Simulation summary

- ThBi3 (Pm-3m): isotropic Eliashberg theory in r2SCAN r2SCAN superconducting transition temperature from isotropic Eliashberg theory 2.8 K
- Ga2BeNb (I4/mmm): isotropic Eliashberg theory in r2SCAN r2SCAN superconducting transition temperature from isotropic Eliashberg theory 0.0 K
- Th2Ge (I4/mcm): isotropic Eliashberg theory in r2SCAN r2SCAN superconducting transition temperature from isotropic Eliashberg theory 0.0 K
- Al2TiSi (I4/mmm): isotropic Eliashberg theory in r2SCAN r2SCAN superconducting transition temperature from isotropic Eliashberg theory 2.0 K
- CsCl-type TlLi: isotropic Eliashberg theory in r2SCAN r2SCAN superconducting transition temperature from isotropic Eliashberg theory 2.9 K
- Rh3LuB2 (P6/mmm): isotropic Eliashberg theory in r2SCAN r2SCAN superconducting transition temperature from isotropic Eliashberg theory 5.7 K
- PdLiH (P4/mmm): isotropic Eliashberg theory in r2SCAN r2SCAN superconducting transition temperature from isotropic Eliashberg theory 0.0 K
- MgHg2 (I4/mmm): isotropic Eliashberg theory in r2SCAN r2SCAN superconducting transition temperature from isotropic Eliashberg theory 0.9 K [experiment: superconducting temperature = 4 K (tI6 (MoSi2))]
- PbPt4Sb3 (Imm2): isotropic Eliashberg theory in r2SCAN r2SCAN superconducting transition temperature from isotropic Eliashberg theory 1.3 K
- Ba2Cd (I4/mmm): isotropic Eliashberg theory in r2SCAN r2SCAN superconducting transition temperature from isotropic Eliashberg theory 0.1 K
- Th2Tl (I4/mcm): isotropic Eliashberg theory in r2SCAN r2SCAN superconducting transition temperature from isotropic Eliashberg theory 0.3 K
- PbTl2Sc6Y3C3 (C2/m): isotropic Eliashberg theory in r2SCAN r2SCAN superconducting transition temperature from isotropic Eliashberg theory 0.0 K